Computed values

When La2CoCrO6 (R-3) is calculated with HSE06 hybrid DFT, the energy of formation is -2.77 eV/atom.